{"compound": "Cl loss from WO2Cl2* to give WO2Cl* and Cl* on the Si-terminated (112) facet of tetragonal-phase WSi2 already covered by 8.0 Cl adatoms per nm²", "system": "1.24 nm² of surface per periodic cell", "method": "rev-vdW-DF2", "remark": "the layer has a lower arrangement that the search missed; the saddle has no imaginary mode on a rigid slab; the surface itself rearranges; the layer rearranges into a higher form than its reference, and a lower one may exist; may include a further rebuilding of the surface", "W-Cl distance in the transition state (breaking bond) [Å]": 3.25, "net Bader charge on the adsorbate in the transition state [e]": -2.78, "zero-point correction to the forward barrier [eV]": -0.01}